Crystal & Symmetry & System & Method & Result \\
\hline
Mn15Ni16Zn & Fm-3m & (311) surface & r²SCAN & specific surface energy 2.28 J m-2 \\
Bi2Si3O9 & P63/m & - & r²SCANh & computed minimum direct band gap 5.15 eV; volumetric mass density 5.59 g cm⁻³; formation energy ΔE$_{cp}$ relative to the most competing phases 2 meV/atom \\
Zn$_4$BeS$_5$(118) slab & I$\bar{4}$m2, #119 & - & r²SCAN+rVV10 & specific surface energy 0.85 J m-2 \\
Rb2Sn2(NH3) & P21/c & - & r²SCAN+rVV10 & volume 24.1 A^3/atom \\
B20 FeSi(210) slab & - & - & r²SCAN & specific surface energy 2.30 J m-2 \\
GdScO3 & P63cm & neutral Gd vacancy & r²SCAN & change in net magnetic moment per vacancy 6 μB \\
CuMg$_2$GaS$_4$ & I$\bar{4}$2m, #121 & - & r²SCAN+rVV10 & enthalpy of formation -1.15 eV atom⁻¹ \\
Sc6CdTe2 & P-62m & (11-21) surface & r²SCAN+rVV10 & specific surface energy 1.21 J m-2 \\